Simulation summary

Task: estimate the r²SCAN result for Hg2La (P6/mmm).
Answer: density 11.27 g/cm³, signed distance to the hull of all other phases (positive above) -23 meV per atom, cohesive energy (E_coh) 2.20 eV/atom and density of states at the Fermi energy 0.69 per eV per atom

Q: What does r²SCAN give for ScZr5N6 (C2/m)?
A: The density is 6.79 g/cm³, the signed distance to the hull of all other phases (positive above) is 7 meV per atom, the cohesive energy (E_coh) is 7.10 eV/atom and the density of states at the Fermi energy is 0.28 per eV per atom.